First-principles data

crystal  space group  method  result
UB4  P4/mbm  r²SCAN  solar-weighted absorptance of an optically thick sample 47 %; visible light transmittance of a 10 nm film 30 %; ⟨ε_2^inter⟩ (800–2500 nm) 41
PtAsP  P21/c  r²SCAN  solar-weighted absorptance of an optically thick sample 52 %; visible light transmittance of a 10 nm film 17 %; hyperbolic spectral bandwidth Δ(ħω) 0.00 eV; ⟨ε_2^inter⟩ (800–2500 nm) 2.1
PtTi2Se6  C2/m  r2SCAN+rVV10  solar-weighted absorptance of an optically thick sample 60 %; visible light transmittance of a 10 nm film 40 %; hyperbolic spectral bandwidth Δ(ħω) 0.00 eV; ⟨ε_2^inter⟩ (800–2500 nm) 13
MnPaGe2O8  I-4m2  r2SCAN+U  solar-weighted absorptance of an optically thick sample 84 %; visible light transmittance of a 10 nm film 91 %; hyperbolic spectral bandwidth Δ(ħω) 0.00 eV; ⟨ε_2^inter⟩ (800–2500 nm) 4.0
TaNbP2  Imm2  r²SCAN  solar-weighted absorptance of an optically thick sample 50 %; visible light transmittance of a 10 nm film 22 %; hyperbolic spectral bandwidth Δ(ħω) 0.00 eV; ⟨ε_2^inter⟩ (800–2500 nm) 27
Ag6Te2Se  C2/m  r²SCAN  solar-weighted absorptance of an optically thick sample 64 %; visible light transmittance of a 10 nm film 44 %; hyperbolic spectral bandwidth Δ(ħω) 0.00 eV; ⟨ε_2^inter⟩ (800–2500 nm) 7.0
Tl2AgAuTe2  P-6m2  r2SCAN+rVV10  solar-weighted absorptance of an optically thick sample 60 %; visible light transmittance of a 10 nm film 28 %; hyperbolic spectral bandwidth Δ(ħω) 0.00 eV; ⟨ε_2^inter⟩ (800–2500 nm) 5.3
Cu2HgSnTe2S2  C2  r2SCAN+rVV10  solar-weighted absorptance of an optically thick sample 66 %; visible light transmittance of a 10 nm film 48 %; hyperbolic spectral bandwidth Δ(ħω) 0.00 eV; ⟨ε_2^inter⟩ (800–2500 nm) 6.3
graphite (C)  P63/mmc  r2SCAN+rVV10  solar-weighted absorptance of an optically thick sample 72 %; visible light transmittance of a 10 nm film 57 %; hyperbolic spectral bandwidth Δ(ħω) 0.00 eV; ⟨ε_2^inter⟩ (800–2500 nm) 11
Na2CuAuTe2  P-6m2  r2SCAN+rVV10  solar-weighted absorptance of an optically thick sample 72 %; visible light transmittance of a 10 nm film 64 %; hyperbolic spectral bandwidth Δ(ħω) 0.00 eV; ⟨ε_2^inter⟩ (800–2500 nm) 4.3
SnGe3  P-4m2  r²SCAN  solar-weighted absorptance of an optically thick sample 56 %; visible light transmittance of a 10 nm film 29 %; hyperbolic spectral bandwidth Δ(ħω) 0.00 eV; ⟨ε_2^inter⟩ (800–2500 nm) 7.7
Ag2Se  Fm-3m  r²SCAN  solar-weighted absorptance of an optically thick sample 68 %; visible light transmittance of a 10 nm film 55 %; ⟨ε_2^inter⟩ (800–2500 nm) 8.6